We ran DFT-r2SCAN on monoclinic Cu2HgGeTeS2Se (space group Cm) and found that its density is 6.107 g/cm³, its mean distance to the nearest neighbour is 2.385 Å, its lattice constant a is 8.165 Å, its lattice constant b is 8.110 Å, its lattice constant c is 6.808 Å and its β of the conventional cell is 126.0 °.
We ran DFT-HSE06 on monoclinic Ga2Al2N3As (space group Cm) and found that its volume is 13.5 Å³ per atom.
We ran PET-OMat-S (machine-learned potential) on tetragonal Pt5AlGe (space group P4/mmm) (remark: without LO-TO splitting) and found that its highest zone-center phonon is 238 cm⁻¹.
We ran DFT-r2SCAN on triclinic Ba4Si2SeS7 (space group P1) (remark: without LO-TO splitting) and found that its highest zone-center phonon is 534 cm⁻¹.
When monoclinic Hf2GeS4Se2 (space group Cm) (-0.5% uniaxial strain along [010]) is calculated with r2SCAN+rVV10, the energy relative to the unstrained cell is 0.247 meV/atom and the uniaxial stress, positive in tension is -0.676 GPa.
We ran DFT-r2SCAN on orthorhombic Sr2CdPSb (space group Cmc21) and found that its lowest optical phonon at the zone centre (negative if imaginary) is 50.54 cm⁻¹.
As measured, AgGaGeSe4 (tetragonal) has a band gap of 2.27 eV. When AgGaGeSe4 (space group I-4) is calculated with DFT-PBEsol, the computed band gap is 1.04 eV.
When cubic CuGaAl (space group F-43m) is calculated with DFT (LDA), the density of states within about 0.2 eV of the Fermi level is 0.269 states/eV per atom and the mean Fermi velocity is 11.96 10⁵ m/s.
When monoclinic Sn5GeSi3C (space group Cm) (at 1.5 GPa) is calculated with DFT-HSE06, the density of states within about 0.2 eV of the Fermi level is 0.028 states/eV per atom.
We ran DFT-PBEsol on Pb2SnS2Te (space group P-3m1) (+1.2% uniaxial strain along [0001]) and found that its volume is 27.4 Å³ per atom.
When rhombohedral LiCeS2 (space group R-3m) is calculated with DFT-PBEsol, the lattice constant a is 3.996 Å, the lattice constant c is 18.16 Å, the density is 4.189 g/cm³, the mean distance to the nearest neighbour is 2.744 Å and the mean distance from Li to its 6 nearest neighbours is 2.730 Å.
We ran MACE-MPA-0 (machine-learned potential) on monoclinic Li2PbGeTe2SSe (space group Cm) and found that its volume is 27.6 Å³ per atom.